Crystal & Symmetry & System & Theory & Remark & Result \\
\hline
FeIr2Co & Pmmn & -1% biaxial strain in the (001) plane & SevenNet-0 (machine-learned potential) & - & volume per atom 12.7 Å³ per atom \\
LaRuZn & P-62m & - & PBEsol & - & ΔE_f -0.19 eV atom⁻¹ \\
Cu2ZnPbS2Se2 & Fmm2 & - & PBEsol & - & frequency of the lowest Γ-point optical mode (negative values denote imaginary frequencies) 57.99 cm^-1 \\
VAu5Ag2 & I4/mmm & - & vdW-DF-C09 & - & magnetic moment per atom 0.32 μB/atom \\
PdAu6Al & P4/mmm & - & EAM (force field) & - & elastic stiffness c44 42.92 GPa; highest phonon frequency at q = 0 for the cell used in the calculation 216.3 cm^-1; ν_H 0.408; longitudinal sound velocity v_l (polycrystalline) 3.414 km/s; transverse wave speed c_T in a polycrystalline solid 1.345 km/s; Debye temperature from elastic constants 177.6 K \\
CsZnCoH6 & P312 & at p = 3 GPa & DD-RSH-CAM & - & calculated energy gap 4.51 eV \\
CuAg3V4O12 & Immm & (001) biaxial strain, ε = +3% & PBEsol & - & a-axis lattice constant 7.559 Å; b lattice parameter 7.559 Å; c-axis length 7.216 Å; theoretical density 6.307 g/cm^3; ⟨d_NN⟩ 1.987 Å; minimum first-shell coordination distance d_min of Cu 2.039 Å \\
SrClI & C2/m & keeping the CaClI lattice & r2SCAN+D3(BJ) & doubtful & harmonic mean of the directional hole effective masses 1.046 mₑ \\